Simulation summary

Compound, Symmetry, Theory, States at Fermi level with spin-orbit coupling [per eV per atom]
V4MoPt5, P4/mmm, r²SCAN, 0.81